Crystal & Symmetry & Case & Theory & Result \\
\hline
LiMgPtSi (lithium magnesium platinum silicide) & F-43m, no. 216 & element: Pt & PBEsol, harmonic & lowest optical phonon at Γ (negative if imaginary) by PBEsol 155 cm⁻¹; highest phonon at Γ without the LO shift by PBEsol 401 cm⁻¹; lowest phonon among the waves that double the cell (negative if imaginary) by PBEsol 56 cm⁻¹; most imaginary phonon (negative, or 0 if there is none) by PBEsol 0 cm⁻¹; top of the phonon spectrum by PBEsol 433 cm⁻¹; mean phonon frequency by PBEsol 241 cm⁻¹ \\
ZrSnO$_{4}$ (zirconium tin oxide) & Cmmm, no. 65 & - & HSE & calculated least direct gap 3.89 eV \\